Computed values

When Ca2O6PdRu in C2/m, no. 12 is calculated with r2SCAN, the elastic constant C11 is 261 GPa, the elastic constant C12 is 100 GPa, the elastic constant C13 is 156 GPa, the elastic constant C22 is 241 GPa, the elastic constant C23 is 124 GPa and the elastic constant C33 is 254 GPa.
We ran r2SCAN on IrRh2Te6 in C2/m, no. 12 and found that its elastic constant C11 is 192 GPa, its elastic constant C12 is 60.0 GPa, its elastic constant C13 is 62.7 GPa, its elastic constant C22 is 177 GPa, its elastic constant C23 is 57.3 GPa and its elastic constant C33 is 111 GPa.
When C5H10ClN3 in P21/c, no. 14 is calculated with r²SCAN+rVV10, the elastic constant C44 is 5.2 GPa, the elastic constant C55 is 9.2 GPa, the elastic constant C66 is 6.9 GPa, the elastic constant C15 is -2.1 GPa, the elastic constant C25 is -3.4 GPa and the elastic constant C35 is -10.3 GPa.
When BaO3Pd in C2/m, no. 12 is calculated with r2SCAN, the elastic constant C46 is 4.5 GPa.